{"compound": "(11-20)-cut slab of B4 (wurtzite, P63mc) ZnO with 10 cationic layers and vacuum on both sides", "system": "H2O coverage of 4 per 29 Å² on each side", "method": "PBEsol on r2SCAN+rVV10 geometries", "remark": "not checked against measurements", "energy relative to the bulk wurtzite (P63mc) phase and free H2O at 0 K [meV per cation]": -169.6}